AlB₄NP₄ (No. 160) was studied in r2SCAN, where its E_form equals -0.7 eV/atom.

BiSbTl₂ (No. 123) (at the lattice parameters of In₂SbBi) was studied in PBE+D3(BJ), where its mean nearest-neighbour (NN) spacing equals 3.424 Å and its mean Tl-site bond distance (CN = 12) equals 3.431 Å.

MgO₂Sn (No. 99) (external pressure of 4 GPa) was studied in RPBE+D3, where its volume per atom equals 15 Å3/atom.

CoRh (No. 187) ((101̄0)-plane biaxial strain: +2.4%) was studied in rSCAN, where its density of states N(E) averaged over approximately E_F ± 0.2 eV equals 0.829 states/eV per atom, its average Fermi velocity equals 4.421 10⁵ m/s, its spin polarisation of the electronic states near the Fermi level equals -51.82 % and its highest spin moment of any atom equals 2.107 μ_B.